DFT results

Compound	Symmetry	System	Method	Result
YMn4Si2	Cmmm	neutral Mn-on-Si antisite, 28-atom cell, from the pure elements	DFT (PBEsol)	E$_f$ 2.5 eV
H$_2$CuSeO$_5$	P$\bar{1}$	substitutional F impurity at the O site (F$_\text{O}$) (site 5 of 5), 1 out of 20	hybrid DFT (HSE06)	calculated gap between the highest occupied and lowest unoccupied levels 2.202 eV; total spin moment m$_s$ of the cell 3 Bohr magnetons; highest spin moment of any atom 0.802 Bohr magnetons